Simulation summary

Q: What does SevenNet-l3i5+D3(BJ) (machine-learned potential) give for a freestanding sheet of monoclinic WMoS₂Se₂ (Pm, monoclinic) (1-layer)?
A: The energy of cleavage is 0.5 J/m2.